DFT results

Ga$_5$AlN$_5$As (space group P3m1), $\mathrm{Al_{i}}^{×}$, 48-atom cell, chemical potentials of the pure elements; OFR2 (remark: doubtful: it includes the strain energy of another functional's geometry); defect formation energy 1.3 eV
Zr$_2$Ir$_6$B(111) surface (space group Fm$\bar{3}$m), 4.6 Å slab; HSEsol (remark: doubtful); work function 5.1 eV
ordered TaW0.5Mo0.5P2 (11-20) surface (space group P-6m2), d_slab = 4.9 Å; HSE06 (remark: doubtful: it includes the strain energy of another functional's geometry); surface energy 2.4 J/m²
K$_2$AgBr$_5$ (space group I4mm); MS1; volume 35 Å³ per atom
Ca2CuGa3Al4 (space group C222), In substituting for Ga (5-fold site), 1 in 9; GAM; density of states within about 0.4 eV of the Fermi level 0.318 states/eV per atom
Co3NiCu3 (space group Imm2), (010) surface, 8.7 Å film; BEEF-vdW; work function 4.8 eV
YSc$_5$Rh$_3$Pd$_3$ (space group Imm2); PET-MAD-S 1.6 (machine-learned potential); shear modulus (Hill average) 39.30 GPa; Young's modulus (Hill average) 105.8 GPa; highest zone-centre vibration of the computed cell 255.1 cm⁻¹; energy of mixing from Sc2RhPd and Y2RhPd in the Fm-3m structure 16.12 meV/atom; Poisson's ratio (Hill average) 0.346; longitudinal speed of sound in a polycrystal 4.777 km/s
AlB2-type ZrB$_2$ (space group P6/mmm), $\mathrm{S_{B}}$, 1 out of 16; HSE06 (remark: doubtful: it includes the strain energy of another functional's geometry); substitution energy 4.5 eV
TiV$_2$Se$_6$ (space group C2/m); HSE06+D3(BJ) (remark: doubtful: it includes the strain energy of another functional's geometry); energy of formation -0.9 eV per atom
Hf$_4$ZrC$_5$ (space group I4/m); HSE06 (remark: doubtful: it includes the strain energy of another functional's geometry); energy of formation -1.0 eV per atom
beta-HgS (space group F-43m), Ir substituting for Hg, 1 in 16; r²SCAN+D3(BJ)-ATM (remark: doubtful: the moment doesn't fit the electron count, so bands are partly filled on this k-mesh); net spin moment of the cell 2.037 μB; largest spin moment on one atom 0.973 μB
Sn, (110) slab, approx. thickness 8 Å, Bi instead of the outermost Sn; r2SCAN; work function 4.0 eV